Formula & Symmetry & Theory & Remark & net spin moment [μB per atom] & measured \\
\hline
SnV$_3$O$_9$ & No. 9 & r2SCAN+U & the magnetic order is undecided & 0.08 & - \\
MnNi$_4$ & No. 65 & r2SCAN & - & 1.26 & Ni0.8Mn0.2 (alloy): saturation moment per atom = 0.43 μB (96 K, at elevated temperature, not extrapolated to 0 K, magnetization) \\
orthorhombic SnWO$_4$ & - & r2SCANh & - & 0.00 & - \\
AgFe$_2$Mo$_3$O$_{12}$ & No. 2 & r2SCAN+U & - & 0.00 & - \\
BaSbO2Cl & Cmcm & r2SCANh & - & 0.00 & - \\
SrMg$_2$Zn$_3$ & No. 63 & r2SCAN & - & 0.00 & - \\
ThNbC$_2$ & No. 62 & r2SCAN+rVV10 & - & 0.00 & - \\
Ga2Si2O7 & C2/c & r2SCAN+rVV10 & - & 0.00 & - \\
Ba$_3$NbAs$_3$O & No. 62 & r2SCAN+rVV10 & - & 0.00 & - \\
Hg$_3$BeTe$_4$ & No. 121 & r2SCAN & - & 0.00 & - \\
Al$_{3}$MgNa & I-4m2, #119 & r2SCAN & - & 0.00 & - \\
Li$_4$Pd$_3$ & No. 139 & vdW-DF-cx & - & 0.00 & - \\
BaZn$_2$Si$_2$O$_7$ & No. 63 & r2SCAN & - & 0.00 & - \\
ErFeC$_2$ & No. 38 & r2SCAN & 4f moments left out & 0.00 & - \\
Y2Ni3Sn5 & Cmc21 & r2SCAN & - & 0.00 & - \\
BiTh2N2 & I4/mmm & r2SCAN & - & 0.00 & - \\
Pb2TeO5 & C2/c & r2SCAN & - & 0.00 & - \\
Zr$_3$AlO & No. 63 & r2SCAN & - & 0.00 & - \\
CuAu-ordered InAlAs2 & P-4m2 & r2SCAN & - & 0.00 & - \\
Ca7LaN3 & P3m1 & rev-vdW-DF2 & - & 0.00 & - \\
monoclinic AlNbO$_4$ & No. 12 & r2SCANh & - & 0.00 & - \\
Y$_2$O$_2$Se & No. 164 & r2SCAN+rVV10 & - & 0.00 & - \\
LaCu$_2$Si$_2$ & No. 139 & r2SCAN & - & 0.00 & - \\
HfBi2H & R3m & optB86b-vdW & - & 0.00 & - \\